crystal; symmetry; case; experiment; theory; remark; result
MgZnCl4; Cmmm, orthorhombic; -; -; PBEsol+D3(BJ); -; hole effective mass (harmonic mean over directions) 1.323 m₀
wurtzite cadmium(II) selenide; -; +2.4% biaxial strain in the (0001) plane; unstrained CdSe (P63mc): hole mass = 0.6 m_e; DFT-r2SCAN; -; "hole effective mass (harmonic mean over directions) 0.243 m₀; E_strained − E_unstrained 7.836 meV/atom; avg. in-plane stress (+ = tension) 1.904 GPa"
RbVCrO6; Imma, orthorhombic; at 2 GPa; -; r²SCAN+rVV10; -; hole effective mass (harmonic mean over directions) 0.906 m₀
MgTiO3 (magnesium titanium trioxide); Pm-3m, cubic; -; -; PBE+U; doubtful; hole effective mass (harmonic mean over directions) 1.424 m₀
Bi5SbSeTe8; -; sheet, -2% biaxial strain in its plane; -; DFT-r2SCAN; -; "hole effective mass (harmonic mean over directions) 0.339 m₀; E_strained − E_unstrained 6.757 meV/atom; average in-plane stress (tensile positive) -1.681 N/m"
In2Al5AsSb4P2; Cm, monoclinic; +1% uniaxial strain along [100]; -; DFT-PBEsol; -; "hole effective mass (harmonic mean over directions) 0.265 m₀; E_strained − E_unstrained 0.486 meV/atom; uniaxial stress (+ tensile, − compressive) 0.588 GPa"
cubic SrTiO3; Pm-3m; -; -; TPSS; doubtful; hole effective mass (harmonic mean over directions) 1.134 m₀
Cs2PbSnCl6; P4/mmm, tetragonal; -; -; vdW-DF-cx; -; hole effective mass (harmonic mean over directions) 0.155 m₀
YGa2AlN4; P3m1, trigonal; -; -; DFT-PBEsol; -; hole effective mass (harmonic mean over directions) 0.847 m₀
Na3Li2F5; R-3m, rhombohedral; +3% uniaxial strain along [0001]; -; DFT-PBE; doubtful; hole effective mass (harmonic mean over directions) 2.748 m₀
GeSi15; Amm2, orthorhombic; +1% biaxial strain in the (010) plane; -; DFT-r2SCAN; -; "hole effective mass (harmonic mean over directions) 0.214 m₀; E_strained − E_unstrained 2.718 meV/atom; avg. in-plane stress (+ = tension) 2.144 GPa"
CsMgI3 (cesium magnesium triiodide); P6_3/mmc, hexagonal; -; -; r²SCAN+rVV10; -; hole effective mass (harmonic mean over directions) 0.984 m₀